DFT results

With DFT-LDA, we obtain for La2TaN3O (Immm) a calculated band gap of 0.19 eV. Calculations on triclinic Bi$_4$Y$_3$InO$_{12}$ (No. 1) with HSE06 hybrid DFT yield a calculated band gap of 4.22 eV. Calculations on the (110) surface of FeCoPt2 (Pmmm) (6.5 Å film) with GGA-PBEsol yield a calculated band gap of 0.00 eV. With GGA-PBEsol, we obtain for rhombohedral Sc$_4$PdCu$_2$Ga (10-10) (No. 166) (4.0 Å thick) a calculated band gap of 0.00 eV. Calculations on the (100) surface of Fe7Si (I4/mmm) (9.8 Å film) with HISS yield a calculated band gap of 0.00 eV. With HSE06 hybrid DFT, we obtain for orthorhombic Sc$_3$GaAlN$_5$ (No. 44) a calculated band gap of 1.81 eV. Calculations on tetragonal Ga$_2$AsBi (1 1 0) (No. 122) (19.1 Å thick) with DFT-LDA (remark: doubtful: the gap is so narrow that the bands may be crossed or inverted) yield a calculated band gap of 0.14 eV. Calculations on tetragonal Zr$_2$TaRh (1 1 0) (No. 123) (7.0 Å thick) with HSE06 hybrid DFT yield a calculated band gap of 0.00 eV. With HSE06 hybrid DFT, we obtain for hexagonal YPtNi (10-10) (No. 189) (11.7 Å thick) a calculated band gap of 0.00 eV. Calculations on hexagonal CsRbY$_2$Se$_4$ (No. 187) with N12-SX yield a calculated band gap of 2.88 eV. With HSE06+D3, we obtain for a two-dimensional (2D) nanosheet of triclinic ReTe$_2$ (No. 2) (number of layers: 2) a calculated band gap of 1.24 eV. Calculations on KMnF3 (I4/mcm) with r2SCAN meta-GGA (remark: not the ground state) yield a calculated band gap of 2.16 eV. Calculations on ordered CdS0.2Se0.2Te0.6 (Cm) with TM yield a calculated band gap of 0.56 eV. With PBEsol+DMFT, we obtain for monoclinic Fe$_6$Ga$_2$Al (No. 12) a calculated band gap of 0.00 eV. With optPBE-vdW, we obtain for a (010) film of Ti4Fe2As3 (about 11 Å thick ({10-10} on the underlying hexagonal axes), with Zr for the outermost Ti) a calculated band gap of 0.00 eV. Calculations on hexagonal Sc$_2$PdGa$_3$ (10-10) (No. 194) (9.1 Å thick) with r2SCAN meta-GGA yield a calculated band gap of 0.00 eV. With GGA-PBEsol, we obtain for rhombohedral Ca$_4$La (11-20) (No. 166) (5.7 Å thick) a calculated band gap of 0.00 eV. Calculations on a (10-11) thin film of SrO (≈15-Å-thick layer) with HSE06 hybrid DFT yield a calculated band gap of 3.04 eV. Calculations on K2CdGeSeS3 (Cm) with B3LYP yield a calculated band gap of 3.82 eV. Calculations on the (110) surface of Fe4GaAl5 (P4/mmm) (4.1 Å film) with HSE12 yield a calculated band gap of 0.00 eV. With HSE06 hybrid DFT, we obtain for a (100) thin film of SrPd$_2$P$_4$ (slab thickness of about 10 Å, indexed in the ordered cell, P atoms nearest the surface replaced with Sb) a calculated band gap of 0.00 eV. Calculations on a (100) film of Zr2PtSi2Ge (about 8 Å thick (on the ordered crystal's own axes), with Ti for the outermost Ge) with HSE06 hybrid DFT yield a calculated band gap of 0.00 eV. Calculations on a (110) thin film of WIr$_3$Co$_2$ (slab thickness of about 8 Å, indexed in the ordered cell, Co atoms nearest the surface replaced with Ni) with HSE06 hybrid DFT yield a calculated band gap of 0.00 eV. With MVS, we obtain for Hf4RuRh (P4/mmm) a calculated band gap of 0.00 eV. With PBEsol+DMFT, we obtain for trigonal Ti$_3$MoAl$_2$ (10-10) (No. 164) (3.9 Å thick) a calculated band gap of 0.00 eV. With HISS, we obtain for hexagonal Ti$_3$Cu$_4$Ge$_2$ (10-10) (No. 189) (10.6 Å thick) a calculated band gap of 0.00 eV. Calculations on trigonal Ca$_2$SnTe$_3$ (11-20) (No. 164) (8.9 Å thick) with HSE06 hybrid DFT yield a calculated band gap of 1.87 eV. With HISS, we obtain for orthorhombic Ta$_2$W (0 0 1) (No. 63) (9.2 Å thick) a calculated band gap of 0.00 eV. With HSE12, we obtain for the (010) surface of CaPtSi (Pnma) (4.3 Å film) a calculated band gap of 0.00 eV. With PBEsol+D3(BJ), we obtain for a two-dimensional (2D) nanosheet of monoclinic Sn$_2$Ge$_2$S$_3$Se$_5$ (No. 6) (1L) a calculated band gap of 0.44 eV. With TM, we obtain for the (100) surface of TiAl3N4 (I4/mmm) (6.2 Å film) a calculated band gap of 0.00 eV. With HSE06 hybrid DFT, we obtain for trigonal In$_2$PSb (10-10) (No. 164) (6.9 Å thick) a calculated band gap of 0.00 eV.